DFT results

We ran r2SCAN on α-NaN<sub>3</sub> (remark: without LO-TO splitting) and found that its highest optical phonon frequency at Γ is 2189 1/cm.
We ran r2SCAN on SrCoN<sub>3</sub> (space group C2/m) (remark: without LO-TO splitting) and found that its highest optical phonon frequency at Γ is 1935 1/cm.
When MgMnF<sub>4</sub> (space group C2/c) is calculated with r2SCAN+U (remark: without LO-TO splitting), the highest optical phonon frequency at Γ is 489 1/cm.
When Ni2PtF8 (space group C2/m) is calculated with r2SCAN+U (remark: without LO-TO splitting), the highest optical phonon frequency at Γ is 620 1/cm.